We ran LDA on cubic CuAl (space group Pm-3m, no. 221) (remark: doubtful: it includes the strain energy of another functional's geometry) and found that its energy relative to the P-1 structure is 82.95 meV/atom.